DFT results

* uncovered (100) face of copper, surface Cu atom (bonded to 8 Cu, and to Cl of the adsorbate; 0.1 Å above the adsorbate-free surface's top heavy atom; one of 3 alike) beside reacted HCl (split into Cl (on Cu) and H (on Cu)), surface coverage 0.99 nm⁻²: PBEsol ΔSCF on r2SCAN+rVV10 geometries (remark: other products may be lower) Cu 2p3/2 core-level binding energy relative to E_F (calibrated against one experimental peak) 932.49 eV, Cu 2p3/2 binding energy shift relative to the substrate peak -0.32 eV